Simulation summary

MgSrSF₂ [P4mm, #99] by DFT (r2SCAN) => volume per atom 17 Å3/atom
PdRbCsH₂ [R3m, #160] by hybrid DFT (HSE06) => theoretical minimum vertical band gap 2.783 eV
Zn₄BaSi₃ [P4/mmm, #123] by r2SCAN+SOC => ΔH_f -0.2 eV atom⁻¹
GaMn₃N [P4/mmm, #123] by optB88-vdW (remark: not the ground state) => DOS near E_F (about ±0.4 eV) 0.966 states/eV per atom, highest spin moment of any atom 1.612 μB; vs expt.: GaMn3N (cubic, Pm-3m): ordered moment 2.34 μB (for Mn, 4.2 K)
Al₅In₂Sb₇ [I4̄m2, #119] by PET-OMat-S+D3(BJ) (machine-learned potential) => ΔH_f 0.0 eV atom⁻¹
SbSO [I4/mmm, #139], +1% [110] uniaxial strain by AM05 (remark: without LO-TO splitting) => highest phonon wavenumber at q = 0 (without LO–TO splitting) 504 cm^-1
Al₅Co [P4/mmm, #123] by MACE-MPA-0 (machine-learned potential) => volume per atom 15 Å3/atom
Pb₃ZrSr₄O₁₂ [P1̄, #2] by mBEEF => conduction-band effective mass 0.61 m₀
Ga₂ZnCuSr [I4̄m2, #119] by DFT-PBEsol => volume per atom 19 Å3/atom
Ta2Ge [I4/mcm] by mBEEF => DOS near E_F (about ±0.2 eV) 0.550 states/eV per atom
Al₂CuIr [P6̄m2, #187] by vdW-DF2 => DOS near E_F (about ±0.2 eV) 0.531 states/eV per atom, ⟨v_F⟩ 5.083 10⁵ m/s
NbKS₂ [P6̄m2, #187] by DFT (r2SCAN) (remark: doubtful) => conduction-band effective mass 0.92 m₀
Be₂GeSiP₄ [I4̄, #82] by DFT-PBEsol => c13 60.04 GPa, c33 163.6 GPa, c44 82.10 GPa, isotropic Poisson ratio (VRH) 0.209, longitudinal wave speed c_L in a polycrystal 7.851 km s⁻¹, transverse wave speed c_T in a polycrystalline solid 4.762 km s⁻¹
NiRu₃Ti₂ [R3̄m, #166] by LAK => DOS near E_F (about ±0.2 eV) 1.127 states/eV per atom
TaLuSe₄ [P2/c, #13] by PET-OMat-S (machine-learned potential) => frequency of the lowest Γ-point optical mode (negative values denote imaginary frequencies) 43.63 cm^-1
La₄PAsSb₂ [P2/m, #10], ε = +1% along [001], all other strain components zero by r2SCAN+D3(BJ)-ATM+SOC => theoretical VBM–CBM gap 0.0 eV
Mn₂LaGe₂N [Cmmm, #65], (001)-plane biaxial strain: -2% by DFT (r2SCAN) => DOS near E_F (about ±0.4 eV) 0.457 states/eV per atom, maximum phonon frequency at Γ (simulation cell) 537.0 cm^-1, highest spin moment of any atom 2.980 μB, elastic strain energy 8.818 meV/atom, average in-plane stress (tensile positive) -4.744 GPa
Ti₂Zr₃TaN₆ [P3̄m1, #164] by PET-OMat-S (machine-learned potential) => volume per atom 11 Å3/atom
gamma-InSe [R3m, #160], -2% [11̄00] uniaxial strain by r2SCAN+D3(BJ) => frequency of the lowest Γ-point optical mode (negative values denote imaginary frequencies) 39.92 cm^-1
NiGe₂ [Fm3̄m, #225] by DFT (LDA) (remark: doubtful: it includes the strain energy of another functional's geometry) => ΔH_f -0.2 eV atom⁻¹
Ta3W2Mo [P4/mmm] by SevenNet-l3i5 (machine-learned potential) (remark: without LO-TO splitting) => highest phonon wavenumber at q = 0 (without LO–TO splitting) 185 cm^-1
GaZn₂SrSi [I4mm, #107] by r2SCAN+D4 => DOS near E_F (about ±0.2 eV) 0.230 states/eV per atom
Ga₂ZnPt₂ [P3̄m1, #164] by WC => ΔH_f -0.6 eV atom⁻¹
β-cristobalite AlPO4 [F-43m] by DFT (r2SCAN) => theoretical VBM–CBM gap 6.0 eV; vs expt.: AlPO4 (phase not stated): optical gap 8.1 eV
Sr6ZrSe8 [Fm-3m] by DSH => theoretical VBM–CBM gap 3.5 eV
AlS [P6₃/mmc, #194], pressurized to 6 GPa by HSE06+D3 => volume per atom 19 Å3/atom
GaAlNP [P1, #1], +2.25% [100] uniaxial strain by DFT (r2SCAN) => frequency of the lowest Γ-point optical mode (negative values denote imaginary frequencies) 109.4 cm^-1
GeIn₂Te₄ [R3m, #160] by optB88-vdW => volume per atom 31 Å3/atom
Ru₄NiCo₃ [Im3̄m, #229] by PBEsol+DMFT => theoretical VBM–CBM gap 0.0 eV
θ-Al2O3 [C2/m] by CAM-B3LYP => theoretical VBM–CBM gap 10.0 eV; vs expt.: band gap 7.4 eV (θ)
TlIr₂Sc₃ [P4/mmm, #123] by DFT (r2SCAN) => volume per atom 19 Å3/atom
In₂Tl₂BrCl₅ [P1, #1] by hybrid DFT (HSE06) (remark: doubtful: it includes the strain energy of another functional's geometry) => formation energy referenced to the R3 phases of TlInCl₃ and TlInBr₃ -0.830 meV/atom